Simulation summary

Q: What does r²SCAN+rVV10 give for In1 Li1 Mg2 Te4 (space group I-42m)?
A: The bulk elastic modulus is 33 GPa.

Task: estimate the r²SCAN+rVV10 result for Br8 Hg2 Mo3 (space group P-1).
Answer: weighted surface energy of the Wulff shape 0.14 J/m2, percentage of total facet area from the dominant form in the equilibrium morphology 34 %, Wulff shape flatness 1.3, elongation of the equilibrium crystal shape 1.19, sphericity of the Wulff shape 0.86 and energy of formation of a 5 nm nanocrystal -0.612 eV/atom

Q: What does r2SCAN give for Hf3TiO2N4 (space group Ibca)?
A: The bulk elastic modulus is 228 GPa.

Q: What does r2SCAN give for LaSi2 (lanthanum disilicide) (space group P42/mmc)?
A: The ρ is 4.95 g cm⁻³, the energy above the convex hull of competing phases is 16 meV/atom, the atomization energy per atom is 5.11 eV/atom and the total DOS at the Fermi energy is 0.48 per eV per atom.
In experiments on LaSi2 (α-ThSi2 type, I41/amd), the density is 5.05 g/cm³.